Simulation summary

Calculations on Cd₃Zn₃S₂Se₄ (P3m1, no. 156) with MS-B86bl yield a CBM effective mass of 0.12 m_0.

With PBEsol, we obtain for K₂InBiI₆ (R3, no. 146) a formation energy from the elements of -1.03 eV atom⁻¹.